Simulation summary

Q: What does PBEsol on HSE06 geometries give for Hg_Mg in rock-salt MgO (charge -1, spin 1/2, about Oh symmetry, nucleus: Mg with 6 O at 2.08 to 2.10 Å, 5.95 Å from the atom with the most spin, mean of 12 alike) (remark: the isotropic part lacks core polarization)?
A: The isotropic ²⁵Mg hyperfine coupling a is -1.71 MHz and the axial ²⁵Mg hyperfine coupling b (A∥ = a + 2b) is -0.02 MHz.